Computed values

Sr₅InGe₂ (Fmmm), neutral Ge-on-In antisite defect (GeIn), 32-atom host supercell, chemical potentials taken from the elemental phases | rev-vdW-DF2 (remark: doubtful: it includes the strain energy of another functional's geometry) | formation energy E_f -0.51 eV
ordered Cd₀.₅Zn₀.₅Te₀.₃₇₅S₀.₆₂₅ (Cm) | DFT (PBEsol) | mass per unit volume 5.188 g/cm³ | average distance from each atom to its closest neighbor 2.465 Å | a 28.16 Å | b-axis length 4.135 Å | length of lattice vector c 7.129 Å | β (conventional cell) 104.7 deg
MgCd₂SSe₂ (Imm2), (010)-oriented surface, d_slab = 12.6 Å | vdW-DF | ionization potential 6.11 eV
IrIn₂O₆ (P4₂/mnm) | HSE06 hybrid DFT | largest local magnetic moment (spin contribution) 0.500 μB
AgOF (C2/m), (010)-oriented surface, d_slab = 4.8 Å | HSE06 hybrid DFT | E_vac − E_CBM 5.66 eV
Sc₂LiGa₂ (P4/mbm) | r²SCAN+rVV10 | volume per atom 19.0 Å³ per atom
Ti₃Si (Cmcm), As on the Si site (AsSi), 1-in-8 replacement | DFT-LDA (remark: doubtful: it includes the strain energy of another functional's geometry) | substitution energy -0.32 eV
Li₃YAs₂ (C2/m), Se on the As site (SeAs), 1-in-8 replacement | SOGGA | calculated HOMO-LUMO gap 0.000 eV
In₆P₂AsSb₃ (Pm), neutral Sb vacancy defect (VSb) (site 3 of 3), 24-atom host supercell, chemical potentials taken from the elemental phases | HSE06 hybrid DFT (remark: doubtful: it includes the strain energy of another functional's geometry) | formation energy E_f 2.34 eV
W₅Ir₄Ni (P4/mmm), (101)-oriented surface, d_slab = 10.8 Å | r2SCAN meta-GGA | surface energy γ 3.39 J m⁻²
Nb₂TaAu₂ (Fmmm) | HSE06 hybrid DFT | calculated E_gap 0.00 eV
AgAl (Pmmn), (001)-oriented surface, d_slab = 14.2 Å | TM | calculated E_gap 0.00 eV
ordered Hf₀.₇₅Zr₀.₂₅InN₂ (I4mm) | BEEF-vdW (remark: doubtful: it includes the strain energy of another functional's geometry) | enthalpy of formation -0.58 eV per atom
Hf3ZrC2N2 (R3m), neutral Hf vacancy (site 3 of 3), 32-atom cell | DFT-LDA | density of electronic states g(E) within roughly 0.4 eV on either side of the Fermi level 0.178 states/eV per atom
ScRhGe (P-62m) | PBEsol+DMFT | highest long-lived on-site d-electron moment in the paramagnetic (PM) phase 0.016 μB | instantaneous d-shell moment (maximum over sites) 1.203 μB | mass enhancement m*/m 1.054
MgSnO₃ (Cmcm) | DD-RSH-CAM | calculated E_gap 5.15 eV [lab value: MgSnO3 (phase not stated): optical gap = 3.38 eV (film, direct allowed, spray-deposited from 1:1 Mg:Sn solution, annealed at 500 C, Tauc plot)]
K2S3 (Cmc21), (100) surface, 3.6 Å film | HSE06 hybrid DFT | calculated E_gap 2.72 eV
NbW₃Mo (Fmm2), (010)-oriented surface, d_slab = 9.0 Å | r2SCAN meta-GGA | surface energy γ 3.20 J m⁻²
Ag₃Cu₄ (I4/mmm), (100)-oriented surface, d_slab = 4.2 Å | HSE12s | calculated E_gap 0.00 eV
WCo₅Al₄ (P4/mmm), (110)-oriented surface, d_slab = 5.9 Å | DFT (PBEsol) | calculated E_gap 0.00 eV
Mo₄AlS₈ (I-4m2), (001)-oriented surface, d_slab = 14.5 Å | r2SCAN meta-GGA | density of electronic states g(E) within roughly 0.2 eV on either side of the Fermi level 0.309 states/eV per atom | spin polarisation near the Fermi level 1.37 % | largest local magnetic moment (spin contribution) 0.221 μB
ordered W₀.₅Mo₀.₅S₁.₂₅Te₀.₇₅ (P3m1), neutral Te vacancy defect (VTe) (site 2 of 3), 48-atom supercell | rVV10 (remark: doubtful) | net magnetic moment of the simulation cell (spin only) 0.123 μB | largest local magnetic moment (spin contribution) 0.037 μB
Hf₃Te₂ (I4/mmm), Re on the Hf site (ReHf) (10-fold site), 1-in-15 replacement | rVV10 | substitution energy 0.43 eV
MgPd₂Au₅ (Pbam) | MS-B86bl | density of electronic states g(E) within roughly 0.4 eV on either side of the Fermi level 0.290 states/eV per atom